formula	space group	case	method	average outward breathing displacement of the defect's nearest neighbours [Å]	largest displacement magnitude among host-lattice atoms [Å]
BaSrTi2O6	Pm	neutral Sr-on-Ti antisite, 30-atom cell	GGA-PBEsol	0.240	0.785
hexagonal WVS2Se2	P-6m2	neutral vacant Se site, supercell of 24 atoms	PBE+D3(BJ)	-0.077	0.101
wurtzite SiGe	-	neutral vacant Ge site, supercell of 48 atoms	GGA-PBE	-0.411	0.432
hexagonal K5AuPAs	P6_3mc	neutral Au-on-P antisite defect, supercell of 32 atoms	LDA	0.311	0.311